{"formula": "P-3m1 SnS2(0001) on C2/c Bi2Ti4O11(20-1)", "xc": "r2SCAN+rVV10 with HSE06 band edges", "valence band offset (film relative to the substrate) [eV]": -0.495, "conduction band offset (film relative to the substrate) [eV]": -1.77}
{"formula": "orthorhombic Ag3PSe4(110)/monoclinic TiS3(101) stack", "xc": "r2SCAN+rVV10 with HSE06 band edges", "valence band offset (film relative to the substrate) [eV]": -0.0251, "conduction band offset (film relative to the substrate) [eV]": 0.216}
{"formula": "InGaAs (In fraction 0.3125)/AlGaAs (Al fraction 0.25) heterostructure, coherently strained to (001)-oriented GaAs", "xc": "HSE06+SOC", "conduction band offset (second layer relative to the first layer) [eV]": 0.474, "valence band offset (first layer relative to the second layer) [eV]": 0.271, "theoretical band gap E_g of the first layer [eV]": 0.878, "theoretical band gap E_g of the second layer [eV]": 1.62}
{"formula": "cubic ZnSe2(100)/cubic Si(100) junction", "xc": "r2SCAN+rVV10", "shortest film–substrate distance [Å]": 2.25, "interface dipole [eV]": -0.243}
{"formula": "I-4 ZnGa2Te4(100) on C2/m Ga2O3(100)", "xc": "r2SCAN+rVV10 with HSE06 band edges", "valence band offset (film relative to the substrate) [eV]": 2.10, "conduction band offset (film relative to the substrate) [eV]": -0.529}
{"formula": "1L-BiOCl in contact with NbSe2", "xc": "r2SCAN+rVV10", "W_ad (unrelaxed) [J/m^2]": 0.230, "interlayer spacing at the contact [Å]": 3.28, "contact work function [eV]": 5.77, "shift of the vacuum level caused by the 2D overlayer [eV]": -0.0468}
{"formula": "P63/mmc Re(0001) on P42/mnm RuIn3(101)", "xc": "r2SCAN+rVV10 with HSE06 band edges", "remark": "this method failed a lab check: a barrier's change between two metals on one substrate", "Φ_Bn [eV]": 0.274, "Φ_Bp [eV]": 0.286}
{"formula": "Al0.6875Ga0.3125As/GaAs0.8125Sb0.1875 on Al0.5625Ga0.4375As(001)", "xc": "HSE06+SOC", "conduction band offset (second layer relative to the first layer) [eV]": -0.278, "valence band offset (first layer relative to the second layer) [eV]": -0.705, "theoretical band gap E_g of the first layer [eV]": 1.97, "theoretical band gap E_g of the second layer [eV]": 0.984}
{"formula": "cubic ZnFe2O4(110)/orthorhombic SrN6(011) junction", "xc": "r2SCAN+rVV10", "ideal work of separation [J/m^2]": 1.02, "shortest film–substrate distance [Å]": 2.08, "interface dipole [eV]": 0.833}
{"formula": "tetragonal Ga2AsP(112) [zincblende (110)]/pyroxene-type BiGaO3(001) junction", "xc": "r2SCAN+rVV10", "ideal work of separation [J/m^2]": 1.09, "shortest film–substrate distance [Å]": 1.92, "interface dipole [eV]": 0.288}
{"formula": "Ti3GeO8", "sg": "C222, orthorhombic", "case": "(101) slab", "xc": "DFT-r2SCAN", "ionization potential (IP) [eV]": 7.43}
{"formula": "tetragonal MoO2(100)/fcc Pt(111) junction, coincidence cell 2", "xc": "r2SCAN+rVV10", "ideal work of separation [J/m^2]": 1.91, "shortest film–substrate distance [Å]": 2.01, "work function difference (film minus the substrate) [eV]": 0.302}
{"formula": "Nb in the Ag matrix (T = 400 K)", "xc": "DFT-r2SCAN", "intergranular segregation free energy [eV]": -0.106, "solute segregation energy at the strongest trapping site [eV]": -0.136, "solute misfit volume [Å3]": 2.10}
{"formula": "rhombohedral Sr3P2O8(01-12)/hexagonal AlN(11-20) stack", "xc": "r2SCAN+rVV10 with HSE06 band edges", "valence band offset (film relative to the substrate) [eV]": -1.65, "conduction band offset (film relative to the substrate) [eV]": 0.238}
{"formula": "LaSc0.75Lu0.25O3/KNbO3 on KNbO3(001)", "xc": "a dielectric-dependent hybrid+SOC", "remark": "this method failed a lab check: barrier for electrons", "conduction band offset (second layer relative to the first layer) [eV]": -3.38}
{"formula": "Fm-3m CoSi2(111) on Im-3m Ta(110)", "xc": "r2SCAN+rVV10", "ideal work of separation [J/m^2]": 4.35, "shortest film–substrate distance [Å]": 2.45, "work function difference (film minus the substrate) [eV]": 0.252}